r²SCAN shifted to the HSE06 gap run on hexagonal Ba₄SrRu₃O₁₂ (P6₃mc, No. 186) finished: theoretical blueshift of the absorption onset from the bandgap = 0.18 eV, lowest photon energy with direct absorption coefficient α_dir ≥ 10 μm⁻¹ = 2.18 eV, α at 589 nm (direct transitions only) = 5.2 per μm, ideal solar conversion efficiency of a 0.5 micron thick PV cell without phonon-assisted absorption = 20.9 %
r²SCAN shifted to the HSE06 gap+SOC run on monoclinic bismuth thiophosphate (P2₁/c, No. 14) finished: theoretical blueshift of the absorption onset from the bandgap = 0.07 eV, lowest photon energy with direct absorption coefficient α_dir ≥ 10 μm⁻¹ = 2.59 eV, α at 589 nm (direct transitions only) = 0.00 per μm, ideal solar conversion efficiency of a 0.5 micron thick PV cell without phonon-assisted absorption = 13.3 %
r²SCAN+U shifted to the HSE06 gap run on triclinic TiV₃Sb₂(PO₄)₆ (P1, No. 1) finished: theoretical blueshift of the absorption onset from the bandgap = 0.02 eV, lowest photon energy with direct absorption coefficient α_dir ≥ 10 μm⁻¹ = 1.77 eV, α at 589 nm (direct transitions only) = 1.5 per μm, ideal solar conversion efficiency of a 0.5 micron thick PV cell without phonon-assisted absorption = 12.3 %
r²SCAN shifted to the HSE06 gap run on monoclinic LiCaYS₃ (C2/m, No. 12) finished: theoretical blueshift of the absorption onset from the bandgap = 0.83 eV, lowest photon energy with direct absorption coefficient α_dir ≥ 10 μm⁻¹ = 3.74 eV, α at 589 nm (direct transitions only) = 0.00 per μm, ideal solar conversion efficiency of a 0.5 micron thick PV cell without phonon-assisted absorption = 3.4 %
r²SCAN+rVV10 shifted to the HSE06 gap run on monoclinic neodymium diselenide (P2₁/c, No. 14) (remark: 4f levels left out) finished: theoretical blueshift of the absorption onset from the bandgap = 1.34 eV, lowest photon energy with direct absorption coefficient α_dir ≥ 10 μm⁻¹ = 1.81 eV, ideal solar conversion efficiency of a 0.5 micron thick PV cell without phonon-assisted absorption = 3.1 %
r²SCAN+U shifted to the HSE06 gap run on monoclinic Li₂Co₃O₆ (Cc, No. 9) finished: theoretical blueshift of the absorption onset from the bandgap = 0.04 eV, lowest photon energy with direct absorption coefficient α_dir ≥ 10 μm⁻¹ = 2.77 eV, α at 589 nm (direct transitions only) = 0.00 per μm, ideal solar conversion efficiency of a 0.5 micron thick PV cell without phonon-assisted absorption = 8.5 %
r²SCAN+U+rVV10 shifted to the HSE06 gap run on Cs2AgVCl6 (C2/m) finished: theoretical blueshift of the absorption onset from the bandgap = 0.06 eV, lowest photon energy with direct absorption coefficient α_dir ≥ 10 μm⁻¹ = 4.38 eV, α at 589 nm (direct transitions only) = 0.00 per μm, ideal solar conversion efficiency of a 0.5 micron thick PV cell without phonon-assisted absorption = 7.0 %
r²SCAN shifted to the HSE06 gap run on PdSi3P2 (P1) finished: theoretical blueshift of the absorption onset from the bandgap = 0.72 eV, lowest photon energy with direct absorption coefficient α_dir ≥ 10 μm⁻¹ = 1.44 eV, α at 589 nm (direct transitions only) = 41 per μm, ideal solar conversion efficiency of a 0.5 micron thick PV cell without phonon-assisted absorption = 4.5 %
r²SCAN+rVV10 shifted to the HSE06 gap run on rhombohedral Rb₄Ce₃PuSe₈ (R3̄m, No. 166) finished: theoretical blueshift of the absorption onset from the bandgap = 0.00 eV, lowest photon energy with direct absorption coefficient α_dir ≥ 10 μm⁻¹ = 4.31 eV, α at 589 nm (direct transitions only) = 0.00 per μm, ideal solar conversion efficiency of a 0.5 micron thick PV cell without phonon-assisted absorption = 5.6 %
r²SCAN+rVV10 shifted to the HSE06 gap run on rhombohedral Tl₂SrTe₂ (R3̄m, No. 166) finished: theoretical blueshift of the absorption onset from the bandgap = 0.90 eV, lowest photon energy with direct absorption coefficient α_dir ≥ 10 μm⁻¹ = 2.68 eV, α at 589 nm (direct transitions only) = 0.15 per μm, ideal solar conversion efficiency of a 0.5 micron thick PV cell without phonon-assisted absorption = 9.8 %
r²SCAN shifted to the HSE06 gap+SOC run on Bi2SF4 (P42/mnm) finished: theoretical blueshift of the absorption onset from the bandgap = 0.15 eV, lowest photon energy with direct absorption coefficient α_dir ≥ 10 μm⁻¹ = 2.28 eV, α at 589 nm (direct transitions only) = 4.0 per μm, ideal solar conversion efficiency of a 0.5 micron thick PV cell without phonon-assisted absorption = 26.3 %
r²SCAN+rVV10 shifted to the HSE06 gap run on orthorhombic Ca₃SbTe (Cmce, No. 64) finished: theoretical blueshift of the absorption onset from the bandgap = 0.35 eV, lowest photon energy with direct absorption coefficient α_dir ≥ 10 μm⁻¹ = 1.19 eV, α at 589 nm (direct transitions only) = 8.4 per μm, ideal solar conversion efficiency of a 0.5 micron thick PV cell without phonon-assisted absorption = 14.2 %